First-principles data

Within PBE, ZnAl2Se4 [#82] (ε_[001] = -3%, uniaxial) is found to have an orientationally averaged effective hole mass (harmonic average) of 0.492 m_0, an E(ε) − E(0) of 2.684 meV per atom and a uniaxial tensile stress (negative in compression) of -1.111 GPa.
Within PBE, YAgGe [P-62m] (-2% uniaxial strain along [11-20]) is found to have a computed E_g of 0.00 eV.